Task: estimate the PET-OMAD-S (machine-learned potential) result for the neutral Ga vacancy (next to 4 Ga, 2 Hf and 6 Ti) in HfTi5Ga6 in Immm (pure-element reservoirs, 36-atom supercell).
Answer: E_f 2.43 eV

Q: What does GGA-PBEsol give for neutral interstitial H in HfTaC2 in R-3m (pure-element reservoirs, 28-atom supercell)?
A: The E_f is 1.51 eV.

Q: What does GGA-PBEsol give for a neutral S vacancy (site 2 of 4) in a sheet of Hf3PtS8 (36-atom cell, from the pure elements)?
A: The E_f is 2.63 eV.

Task: estimate the r2SCAN meta-GGA result for a neutral Ga-on-S antisite in HfGaS in P4/nmm (pure-element reservoirs, 24-atom supercell).
Answer: E_f 2.87 eV

Task: estimate the r2SCAN meta-GGA result for the neutral Cl vacancy (4-fold site) in RbBeCl3 in C2/m (pure-element reservoirs, 30-atom supercell).
Answer: E_f 4.73 eV

Q: What does HSE06 hybrid DFT give for a neutral Se vacancy (site 2 of 2) in Pt4SSe2Te5 in P3m1 (36-atom cell, from the pure elements) (remark: doubtful: it includes the strain energy of another functional's geometry)?
A: The E_f is 1.61 eV.

Task: estimate the r²SCAN+SOC result for a neutral Bi vacancy in Ra2CdBi2 in Ibam (30-atom cell, from the pure elements) (remark: doubtful: it includes the strain energy of another functional's geometry).
Answer: E_f 2.30 eV

Q: What does r2SCAN meta-GGA give for the neutral Zn vacancy (site 1 of 2) in Mg3CdZn2S6 in R3m (pure-element reservoirs, 48-atom supercell)?
A: The E_f is 4.66 eV.

Task: estimate the r2SCAN meta-GGA result for a neutral vanadium-on-Nb antisite (site 1 of 2) in TiNb2V3N6 in P1 (pure-element reservoirs, 36-atom supercell) (remark: doubtful: it includes the strain energy of another functional's geometry).
Answer: E_f -0.11 eV

Q: What does AM05 give for the neutral Ba vacancy in NaBaAgSnS4 in I-4 (pure-element reservoirs, 32-atom supercell) (remark: doubtful: it includes the strain energy of another functional's geometry)?
A: The E_f is 5.42 eV.

Task: estimate the GGA-PBEsol result for a neutral Ru-on-Co antisite in RuCoGaSi in F-43m (pure-element reservoirs, 32-atom supercell).
Answer: E_f -0.56 eV

Q: What does GGA-PBEsol give for the neutral S vacancy (site 2 of 4) in AuAsS4 in P-1 (pure-element reservoirs, 36-atom supercell) (remark: doubtful: it includes the strain energy of another functional's geometry)?
A: The E_f is 0.86 eV.

Task: estimate the optB86b-vdW result for the neutral Pd vacancy in HfRhPdSn in F-43m (pure-element reservoirs, 32-atom supercell) (remark: doubtful: it includes the strain energy of another functional's geometry).
Answer: E_f 0.89 eV

Task: estimate the HSE06 hybrid DFT result for a neutral Sb vacancy in Ga4PAs2Sb in P-4m2 (32-atom cell, from the pure elements) (remark: doubtful: it includes the strain energy of another functional's geometry).
Answer: E_f 3.09 eV

Task: estimate the r²SCAN+rVV10 result for a neutral Ta-on-Ti antisite in Ta2TiO6 in P42/mnm (36-atom cell, from the pure elements).
Answer: E_f 2.01 eV

Task: estimate the GGA-PBEsol result for the neutral La vacancy in LaYBi in P4/nmm (pure-element reservoirs, 24-atom supercell).
Answer: E_f 2.64 eV